Simulation summary

CdMg2ZnS4 (space group P3m1) by r2SCAN → directionally averaged hole effective mass (harmonic mean) 0.605 m_e, G_VRH 21.61 GPa, VRH Young's modulus 58.21 GPa, elastic constant C11 92.58 GPa, elastic constant C12 50.41 GPa
B1 Hf4 P3 (space group Pm-3m) by SevenNet-0 (machine-learned potential) (remark: without LO-TO splitting) → top zone-centre optical mode 311 cm-1
Hf5N4 (space group R-3m) by r2SCAN → ΔEf -1.77 eV atom⁻¹
B12 Zr1 (space group Fm-3m), biaxially strained by +2.4% in the (111) plane by r2SCAN → density of states N(E) averaged over approximately EF ± 0.4 eV 0.100 states/eV per atom, strain energy Es 17.20 meV per atom, mean in-plane stress σ∥ (positive = tensile) 14.12 GPa
TaI3Br (space group C2/m) by SCAN → conduction-band effective mass 1.39 m_e
Br2 I2 Sn1 (space group C2/c) by r²SCAN+D3(BJ) → atomic volume 41.4 Å^3/atom
Rh, uniaxially strained by -1.2% along [111] by r2SCAN → unit-cell edge length a 3.791 Å, density 12.55 g cm⁻³, average nearest-neighbor distance 2.668 Å, minimum first-shell distance around Rh 2.668 Å, longest Rh–neighbour distance in the first coordination sphere 2.694 Å, strain averaged over the two transverse directions 0.260 %; vs measured: unstrained Rh (Fm-3m): density 12.41 g/cm³ (wrought metal); unstrained Rh (cF4, Fm-3m): a = 3.804 Å
C15 ZrFe2 (space group Fd-3m) by mBEEF → density of states N(E) averaged over approximately EF ± 0.2 eV 0.615 states/eV per atom, spin polarisation of the electronic states near the Fermi level -8.26 %, maximum site-projected spin moment 2.352 Bohr magnetons; vs measured: ordered moment 1.56 μB (MgCu2 type, for Fe)